Computed values

compound; space group; case; method; result
Mg3Cd2Zn2O7; Cm; copper at the magnesium position (CuMg) (site 3 of 3), 1 in every 9 substituted; PBEsol+U+D3; "calculated widest band gap in the vicinity of the Fermi level 0.823 eV; calculated E_LUMO − E_HOMO 0.823 eV"
NbSiC2; Pmn21; (100) surface, 6.3 Å thick film; PBEsol; density of states N(E) averaged over approximately E_F ± 0.2 eV 0.360 states/eV per atom